dipolar dissociation (DD) channel e⁻ + ZrCl<sub>2</sub>I → Cl⁻ + [ZrClI]⁺ + e⁻ (gas phase) by PBE0-D3(BJ)//ωB97X-D3(BJ) (remark: not checked against measurements) → thermochemical threshold energy at 0 K 8.75 eV
gas-phase negative ion formation via e⁻ + TaF<sub>3</sub>Cl<sub>2</sub> → TaF<sub>2</sub>Cl<sub>2</sub>⁻ + F by PBE0-D3(BJ)//ωB97X-D3(BJ) (remark: not checked against measurements) → thermochemical threshold energy at 0 K 3.80 eV
gas-phase dissociative electron attachment e⁻ + ZnCl(hmds) → Zn(hmds) + Cl⁻, hmds: bis(trimethylsilyl)amido by PBE0-D3(BJ)//ωB97X-D3(BJ) (remark: not checked against measurements) → thermochemical threshold energy at 0 K 1.06 eV
the gas-phase dissociative ionization e⁻ + WFCl2 → WFCl⁺ + Cl + 2 e⁻ by r²SCAN-D4//ωB97X-D3(BJ) (remark: not checked against measurements) → thermochemical threshold energy at 0 K 12.52 eV
ionizing electron–Sb(SH)<sub>3</sub> collision producing Sb(SH)<sub>2</sub> + SH⁺ + 2e in the gas phase by B2GP-PLYP-D3(BJ)//ωB97X-D3(BJ) (remark: not checked against measurements) → thermochemical threshold energy at 0 K 12.81 eV
gas-phase electron-impact dissociative ionization InCl(AsH<sub>3</sub>) + e⁻ → Cl⁺ + In(AsH<sub>3</sub>) + 2e⁻ by ωB97M-V//ωB97X-D3(BJ) (remark: not checked against measurements) → thermochemical threshold energy at 0 K 17.54 eV
the gas-phase dissociative ionization e⁻ + AsMe2(iPr) → AsMe2⁺ + iPr + 2 e⁻ by CCSD(T)//ωB97X-D3(BJ) (remark: not checked against measurements) → thermochemical threshold energy at 0 K 10.45 eV
gas-phase reaction of Rh(NO) with a free electron to produce Rh and the NO⁻ anion by r²SCAN-D4//ωB97X-D3(BJ) (remark: not checked against measurements; a ground state's spin is unsure; an atom's spin-orbit lowering may be too small) → thermochemical threshold energy at 0 K 2.65 eV